Calculated properties

rhombohedral Zr4C3O [No. 166]
functional: r2SCAN
density ρ: 6.699 g cm⁻³
average distance from each atom to its closest neighbor: 2.295 Å
unit cell dimension a: 3.325 Å
lattice parameter c: 32.38 Å
mean distance d_avg of the 6 nearest atoms from the Zr site: 2.349 Å

ZrNb6C2N5 [Imm2]
functional: r2SCAN
density ρ: 7.925 g cm⁻³
average distance from each atom to its closest neighbor: 2.196 Å
unit cell dimension a: 3.161 Å
unit-cell parameter b: 4.437 Å
lattice parameter c: 22.20 Å
mean distance d_avg of the 6 nearest atoms from the Zr site: 2.247 Å

orthorhombic PtLi [No. 59]
functional: PBEsol
density ρ: 11.97 g cm⁻³
average distance from each atom to its closest neighbor: 2.496 Å
unit cell dimension a: 2.656 Å
unit-cell parameter b: 4.152 Å
mean distance d_avg of the 12 nearest atoms from the Li site: 2.721 Å

trigonal CGeSi [No. 164]
functional: r2SCAN
density ρ: 3.842 g cm⁻³
average distance from each atom to its closest neighbor: 2.066 Å
unit cell dimension a: 3.609 Å
lattice parameter c: 8.640 Å
mean distance d_avg of the 4 nearest atoms from the C site: 2.087 Å

tetragonal V4Mn5 [No. 139]
functional: r2SCAN
density ρ: 7.633 g cm⁻³
average distance from each atom to its closest neighbor: 2.451 Å
unit cell dimension a: 8.544 Å
lattice parameter c: 2.852 Å
first-shell ⟨d⟩ at the Mn site: 2.608 Å

monoclinic HfSn2S6 [No. 12]
functional: r²SCAN+D3(BJ)
density ρ: 4.904 g cm⁻³
average distance from each atom to its closest neighbor: 2.550 Å
unit cell dimension a: 13.39 Å
unit-cell parameter b: 3.641 Å
lattice parameter c: 8.757 Å
angle between the a and c axes of the conventional cell: 105.3 deg

rhombohedral MgAl2HfO6 [No. 146]
functional: HSE06
density ρ: 6.064 g cm⁻³
average distance from each atom to its closest neighbor: 1.901 Å
unit cell dimension a: 5.021 Å
lattice parameter c: 13.28 Å
mean distance d_avg of the 6 nearest atoms from the Hf site: 2.080 Å

double perovskite cesium sodium scandium chloride
functional: PBEsol
density ρ: 3.209 g cm⁻³
average distance from each atom to its closest neighbor: 2.742 Å
unit cell dimension a: 10.42 Å
mean distance d_avg of the 6 nearest atoms from the Sc site: 2.473 Å
lab value: a = 10.488 Å (elpasolite (cubic K2NaAlF6 type), powder X-ray diffraction)

tetragonal WIr2Co [No. 139]
functional: r2SCAN
density ρ: 18.84 g cm⁻³
average distance from each atom to its closest neighbor: 2.681 Å
unit cell dimension a: 3.845 Å
lattice parameter c: 7.476 Å
shortest interatomic distance involving W: 2.681 Å

cubic Zn3CuO [No. 221]
functional: PBEsol
density ρ: 6.824 g cm⁻³
average distance from each atom to its closest neighbor: 2.200 Å
unit cell dimension a: 4.063 Å
mean distance d_avg of the 2 nearest atoms from the Zn site: 2.032 Å

tetragonal Ti4CoHg [No. 123]
functional: PBEsol
density ρ: 7.944 g cm⁻³
average distance from each atom to its closest neighbor: 2.698 Å
unit cell dimension a: 2.957 Å
lattice parameter c: 10.78 Å
mean distance d_avg of the 12 nearest atoms from the Hg site: 2.952 Å

cubic ScIrCoSi [No. 216]
functional: r2SCAN
density ρ: 9.758 g cm⁻³
average distance from each atom to its closest neighbor: 2.617 Å
unit cell dimension a: 6.043 Å
mean distance d_avg of the 8 nearest atoms from the Si site: 2.617 Å

monoclinic PbGe4S2Te3 [No. 8]
functional: PBEsol
density ρ: 6.381 g cm⁻³
average distance from each atom to its closest neighbor: 2.698 Å
unit cell dimension a: 7.266 Å
unit-cell parameter b: 4.074 Å
lattice parameter c: 16.77 Å
angle between the a and c axes of the conventional cell: 97.86 deg

monoclinic PdCrSe4 [No. 10], spins alternating (010) planes
functional: rev-vdW-DF2
density ρ: 6.541 g cm⁻³
average distance from each atom to its closest neighbor: 2.489 Å

orthorhombic Zr4TiMoN6 [No. 38]
functional: r2SCAN
density ρ: 7.276 g cm⁻³
average distance from each atom to its closest neighbor: 2.216 Å
unit cell dimension a: 5.480 Å
unit-cell parameter b: 3.085 Å
lattice parameter c: 16.00 Å
mean distance d_avg of the 6 nearest atoms from the Mo site: 2.193 Å

trigonal HfSnPtS6 [No. 162]
functional: r²SCAN+rVV10
density ρ: 5.768 g cm⁻³
average distance from each atom to its closest neighbor: 2.441 Å
unit cell dimension a: 6.197 Å
lattice parameter c: 11.85 Å

CdHg3S4 [P-43m]
functional: HSE06
density ρ: 6.765 g cm⁻³
average distance from each atom to its closest neighbor: 2.555 Å
unit cell dimension a: 5.913 Å
mean distance d_avg of the 4 nearest atoms from the Cd site: 2.550 Å

monoclinic AuAg2Te2 [No. 12]
functional: PBEsol
density ρ: 9.540 g cm⁻³
average distance from each atom to its closest neighbor: 2.746 Å
unit cell dimension a: 11.68 Å
unit-cell parameter b: 4.978 Å
lattice parameter c: 9.188 Å
angle between the a and c axes of the conventional cell: 119.5 deg

tetragonal Ga5H9 [No. 107]
functional: HSE06+D3
density ρ: 2.444 g cm⁻³
average distance from each atom to its closest neighbor: 1.596 Å
shortest Ga nearest-neighbour distance: 1.521 Å
longest Ga–X distance (X = first-shell neighbor): 1.530 Å

InSbS3 [Cmc21]
functional: HSE06+D3
density ρ: 4.597 g cm⁻³
average distance from each atom to its closest neighbor: 2.575 Å
unit cell dimension a: 3.755 Å
unit-cell parameter b: 19.27 Å
lattice parameter c: 6.643 Å
first-shell ⟨d⟩ at the S site: 2.728 Å

monoclinic Bi4GeSe3 [No. 13]
functional: r2SCAN
density ρ: 8.524 g cm⁻³
average distance from each atom to its closest neighbor: 2.943 Å
unit cell dimension a: 7.446 Å
unit-cell parameter b: 8.116 Å
lattice parameter c: 7.684 Å
angle between the a and c axes of the conventional cell: 106.0 deg

tetragonal HfTa2Zn3 [No. 123]
functional: r2SCAN
density ρ: 12.46 g cm⁻³
average distance from each atom to its closest neighbor: 2.762 Å
unit cell dimension a: 3.359 Å
lattice parameter c: 8.702 Å
mean distance d_avg of the 14 nearest atoms from the Ta site: 2.940 Å

tetragonal YGeTaO6 [No. 102]
functional: r2SCAN
density ρ: 6.849 g cm⁻³
average distance from each atom to its closest neighbor: 1.953 Å
unit cell dimension a: 4.756 Å
lattice parameter c: 9.399 Å
mean distance d_avg of the 6 nearest atoms from the Y site: 2.238 Å

LiZrIrSn [P4/nmm]
functional: r2SCAN
density ρ: 9.562 g cm⁻³
average distance from each atom to its closest neighbor: 2.762 Å